DFT results

Within r²SCAN+rVV10, with independent particles, IST [Immm] is found to have an imaginary part of the film's refractive index at 248 nm of 2.33 and a refractive index n of the film at 248 nm of 1.25. Within Boltzmann equation in r²SCAN+rVV10, Bi2TeS2 [R-3m] is found to have a ratio of coherence conductivity κc to total lattice thermal conductivity κL at 300 K (BTE with the r2SCAN functional) of 8.46 %, a max/min LTC anisotropy at 300 K (DFT-r2SCAN + BTE) of 3.26, a κ_lat along the lowest-conductivity axis (T = 300 K, BTE, r²SCAN) of 0.73 W m-1 K-1, a r2SCAN BTE mode-averaged phonon linewidth normalized by frequency at 300 K of 4.53 % and an average lattice thermal conductivity at 300 K (r2SCAN+rVV10) of 1.83 W m-1 K-1. Zn2Sn2Sb3P [C2] (temperature: 300, mass of: P, mass: 121.8) was studied in Boltzmann equation in r²SCAN+rVV10, with P's mass set to 121.8, where its share of κ_lat due to interband phonon tunnelling at 300 K (r2SCAN, Boltzmann equation, mass substitution on one element) equals 0.83 %, its r2SCAN BTE 4ph share of heat-carrying phonon scattering at T = 300 K with mass substitution on one element equals 11.7 %, its phonon mean free path at 50% cumulative lattice thermal conductivity at 300 K (BTE, r2SCAN, one element's mass changed) equals 160.8 nm, its lattice thermal conductivity along the a axis at 300 K from the Boltzmann transport equation in r2SCAN with the atomic mass of one element changed equals 11.04 W m-1 K-1, its r2SCAN lattice thermal conductivity κ_lat in the b direction at 300 K from the Boltzmann transport equation with one element's mass altered equals 11.40 W m-1 K-1 and its c-axis lattice thermal conductivity at 300 K from the Boltzmann transport equation in r2SCAN with the atomic mass of one element altered equals 10.81 W m-1 K-1. WPd2 [Immm] was studied in PBEsol, where its net magnetic moment μ equals 0.00 μB/atom.